DFT results

| Formula | Space group | Theory | States at the Fermi level [per eV per atom] |
|---|---|---|---|
| Ir$_{2}$MnGa | P4/mmm, tetragonal | r2SCAN meta-GGA | 0.38 |
| Zn$_{4}$InGa | F$\bar{4}$3m, cubic | r2SCAN meta-GGA | 0.32 |
| Ag$_{3}$AuF$_{8}$ | C222, orthorhombic | r2SCAN meta-GGA | 0.33 |
| Ti$_{3}$Ni$_{12}$Ga | P$\bar{6}$m2, hexagonal | r2SCAN meta-GGA | 0.52 |
| Sc$_{3}$AsN | Cmcm, orthorhombic | r2SCAN meta-GGA | 0.62 |
| CaPt$_{2}$GaSn | P4/nmm, tetragonal | r2SCAN meta-GGA | 0.56 |
| Ba8SrGa2 | C2/m | r2SCAN meta-GGA | 0.71 |
| La$_{2}$Au$_{3}$Al$_{4}$Si$_{2}$ | Cmmm, orthorhombic | r2SCAN meta-GGA | 0.34 |
| Y$_{5}$Rh$_{4}$Au | P4/mmm, tetragonal | r2SCAN meta-GGA | 0.46 |
| LaRhSb$_{2}$ | P4/nmm, tetragonal | r²SCAN+rVV10 | 0.60 |
| NiCuZnAl | F-43m | r2SCAN meta-GGA | 0.32 |
| TmRh2Ge2 | I4/mmm | r2SCAN meta-GGA | 0.46 |
| Mn5PdPt6 | Immm | r2SCAN meta-GGA | 0.39 |
| CaAu$_{4}$Al$_{2}$ | I4/mmm, tetragonal | r2SCAN meta-GGA | 0.28 |
| LaY2ScSe4 | P2/m | r2SCAN meta-GGA | 0.59 |
| Hf$_{4}$O | R$\bar{3}$, rhombohedral | r2SCAN meta-GGA | 0.23 |